DFT results

PET-OMat-S (machine-learned potential) gives orthorhombic Na2PdAs2 (space group Cmcm, orthorhombic) an enthalpy of formation of -0.4 eV per atom.

GGA-PBEsol predicts that TiMoRu3Co3 (space group P-4m2) has an enthalpy of formation of -0.1 eV per atom.

GGA-PBE gives InGa3Sb4 (space group R3m) an enthalpy of formation of -0.1 eV per atom.

GGA-PBEsol gives tetragonal Pb2CuH6 (space group I4/mmm, tetragonal) an enthalpy of formation of 0.3 eV per atom.

MACE-MPA-0 (machine-learned potential) gives LiPt4PBi2 (space group P4/mmm) an enthalpy of formation of -0.2 eV per atom.

rSCAN gives monoclinic ZrGe3O8 (space group Pm, monoclinic) (remark: doubtful: it includes the strain energy of another functional's geometry) an enthalpy of formation of -2.2 eV per atom.

rVV10 gives cubic CuOsCa2O6 (space group Fm-3m, cubic) an enthalpy of formation of -1.8 eV per atom.

PBEsol+D3 gives trigonal ordered AlTe0.5Se0.25S0.25 (space group P3m1, trigonal) an enthalpy of formation of -0.5 eV per atom.